Calculated properties

compound	symmetry	method	remark	ΔH_mix relative to GaAl3As4 (Amm2) and GaAl3Sb4 (Amm2) [meV/atom]
orthorhombic GaAl3Sb2As2	Amm2	revPBE	doubtful: it includes the strain energy of another functional's geometry	32.60